First-principles data

HSE06 predicts that Cd1 Cu2 S2 Sn1 Te2 (Fmm2) has a lattice thermal conductivity in its best direction at 300 K by the Boltzmann equation in HSE06 of 3.71 W/(m K).
HSE06 gives S4 Si1 Zn2 (I4̄2m) a lattice thermal conductivity in its best direction at 300 K by the Boltzmann equation in HSE06 of 16.43 W/(m K).
HSE06 predicts that Lu1 O4 Y1 (Cm) has a lattice thermal conductivity in its best direction at 300 K by the Boltzmann equation in HSE06 of 16.33 W/(m K).
HSE06 predicts that CdAlSbTe (R3m) (temperature: 300) has a lattice thermal conductivity in its best direction at 300 K by the Boltzmann equation in HSE06 of 10.55 W/(m K), a mean lattice thermal conductivity with one isotope of each element at 300 K by the Boltzmann equation in HSE06 of 9.82 W/(m K), a share of the heat-carrying phonons' scattering that is by four-phonon collisions at 300 K by the Boltzmann equation in HSE06 of 18.5 %, a free path beyond which half of the heat is carried at 300 K by the Boltzmann equation in HSE06 of 68.6 nm, a lattice thermal conductivity along a at 300 K by the Boltzmann equation in HSE06 of 10.55 W/(m K) and a lattice thermal conductivity along b at 300 K by the Boltzmann equation in HSE06 of 10.55 W/(m K).
HSE06 gives Mg3WN4 (Pmn21) a lattice thermal conductivity in its best direction at 300 K by the Boltzmann equation in HSE06 of 39.21 W/(m K).
HSE06 predicts that β-strontium orthosilicate (P2₁/c) (temperature: 300) has a lattice thermal conductivity in its best direction at 300 K by the Boltzmann equation in HSE06 of 2.07 W/(m K), a mean lattice thermal conductivity with one isotope of each element at 300 K by the Boltzmann equation in HSE06 of 1.68 W/(m K), a share of the heat-carrying phonons' scattering that is by four-phonon collisions at 300 K by the Boltzmann equation in HSE06 of 12.0 %, a free path beyond which half of the heat is carried at 300 K by the Boltzmann equation in HSE06 of 12.6 nm, a lattice thermal conductivity along a at 300 K by the Boltzmann equation in HSE06 of 1.53 W/(m K) and a lattice thermal conductivity along b at 300 K by the Boltzmann equation in HSE06 of 2.07 W/(m K).
HSE06 predicts that O8 Pb1 W2 (P2/c) has a lattice thermal conductivity in its best direction at 300 K by the Boltzmann equation in HSE06 of 6.65 W/(m K).
HSE06 predicts that As2 K2 Pd1 (Cmcm) (temperature: 300) has a lattice thermal conductivity in its best direction at 300 K by the Boltzmann equation in HSE06 of 0.84 W/(m K), a mean lattice thermal conductivity with one isotope of each element at 300 K by the Boltzmann equation in HSE06 of 0.69 W/(m K), a share of the heat-carrying phonons' scattering that is by four-phonon collisions at 300 K by the Boltzmann equation in HSE06 of 14.5 %, a free path beyond which half of the heat is carried at 300 K by the Boltzmann equation in HSE06 of 11.1 nm, a lattice thermal conductivity along a at 300 K by the Boltzmann equation in HSE06 of 0.61 W/(m K) and a lattice thermal conductivity along b at 300 K by the Boltzmann equation in HSE06 of 0.63 W/(m K).